Simulation summary

According to r2SCAN0, K$_2$MgNiF$_6$ in P4/mmm (remark: doubtful: it includes the strain energy of another functional's geometry) has an enthalpy of mixing ΔH$_{mix}$ from the Pm$\bar{3}$m end members KNiF$_3$ and KMgF$_3$ of -2.426 meV/atom.